First-principles data

According to DFT (r2SCAN), a vacancy of P in zinc-blende GaP (F-43m) (charge +1) (remark: such values missed their lab check, which had only other elements) has an average initial-state P 2p core-level shift (CLS, binding-energy scale) from pristine bulk for 2 atoms in the shell 3.9 Å from the defect center, lower in value of the shell's 2 environments of 0.41 eV and a P 2p BE(defective) − BE(pristine), initial state only, 3-atom mean for the higher-valued of 2 kinds of site at 3.9 Å from the defect centre of 0.45 eV.

At the DFT (r2SCAN) level, Pᵢ in zincblende InP (F-43m, #216) (charge state -1) (remark: such values missed their lab check, which had only other elements; one k-point can split like atoms by about 0.3 eV) shows a ΔEB(P 2p) relative to the perfect crystal (initial state, mean of 2 atoms 1.1 Å from the defect centre) of -1.12 eV, a ΔEB(In 3d) relative to the perfect crystal (initial state, mean of 2 atoms 2.6 Å from the defect centre) of -0.58 eV, a ΔEB(In 3d) relative to the perfect crystal (initial state, mean of 2 atoms 3.0 Å from the defect centre) of -0.66 eV, a ΔEB(P 2p) relative to the perfect crystal (initial state, mean of 2 atoms 3.9 Å from the defect centre) of -0.21 eV, a ΔEB(P 2p) relative to the perfect crystal (initial state, mean of 2 atoms 4.2 Å from the defect centre) of -0.43 eV and a ΔEB(P 2p) relative to the perfect crystal (initial state, mean of 2 atoms 4.3 Å from the defect centre) of -0.37 eV.